Compound; Symmetry; System; Theory; Remark; Result; lab value
GaAl3BAs5; R3m; -; DFT-r2SCAN; -; conduction-band effective mass 0.11 m_0; -
Ba3SrAg4Se6 (barium strontium silver selenide); Cm, no. 8; -1.5% biaxial strain in the (100) plane, other dimensions held; DFT-r2SCAN; -; frequency of the lowest Γ-point optical mode (negative values denote imaginary frequencies) 39.03 cm-1; -
intermetallic TaAlCu4; F-43m, no. 216; -; RPA@r²SCAN; -; formation enthalpy 0.1 eV/atom; -
CsRbS2 (cesium rubidium sulfide); Imm2, no. 44; -; SevenNet-0 (machine-learned potential); -; "GH 5.08 GPa; Hill Young's modulus EH 13.54 GPa; polycrystalline Poisson's ratio ν (Hill average) 0.334; aggregate compressional wave velocity VP 2.698 km s⁻¹; polycrystalline transverse sound velocity 1.347 km s⁻¹; elastic-constant Debye temperature TD 129.5 K"; -
Al2PSb; Pmc21, no. 26; -; GLLB-SC; -; calculated Eg 1.7 eV; -
InGa2AlSb4; P-42m; +2% biaxial strain in the (001) plane; DFT-r2SCAN; -; calculated direct band gap 0.186 eV; -
diamond (C); -; -; r²SCAN+D3(BJ)-ATM; without LO-TO splitting; highest Γ-point phonon frequency 1328 cm-1; highest zone-centre phonon = 1332 cm⁻¹ (diamond, single crystal, Raman)
HfRu2As2 (hafnium ruthenium arsenide); I4/mmm, no. 139; -; DFT-r2SCAN; -; density of electronic states g(E) within roughly 0.2 eV on either side of the Fermi level 0.376 states/eV per atom; -
Al3As2CuSe2; P-4m2, no. 115; -; DFT-r2SCAN; without LO-TO splitting; highest Γ-point phonon frequency 404 cm-1; -
CGe4Sn; I-4m2, no. 119; -; DFT-PBEsol; -; density of electronic states g(E) within roughly 0.2 eV on either side of the Fermi level 0.252 states/eV per atom; -
CaNiAlSi2 (calcium nickel aluminum silicide); I-4m2, no. 119; -; DFT-HSE06; -; mean atomic volume 16 A^3/atom; -
HfMnPdRh; F-43m; -; PBEsol+DMFT; -; "largest long-lived d-shell local moment in the paramagnetic state 3.841 μ_B; maximum instantaneous local moment of a d shell 3.940 μ_B"; -